KCoO2 (P4/nmm), -1% biaxial strain in the (001) plane / AK13 (remark: not the ground state) / net magnetic moment 1.0 μB per atom
wolframite-type nickel molybdate (No. 13) / SCAN+rVV10 (remark: not the ground state) / net magnetic moment 0.3 μB per atom